First-principles data

compound & space group & theory & crystallographic density D_x [g/cc] & energy above the convex hull of competing phases [meV per atom] \\
\hline
orthorhombic Cu2NiTeO6 & I2_12_12_1, No. 24 & r2SCAN+U & 6.24 & 15 \\